Calculated properties

According to r2SCAN, the (10-10) surface of ThGa3 (P63/mmc) has an electron work function of 3.02 eV. According to the study of a defect (r²SCAN, against HSE06's band edges), interstitial H in Cu2CdSiSe4 (I-42m) has a defect formation energy E_f (E_F at midgap, most favorable chemical potentials) of 1.78 eV.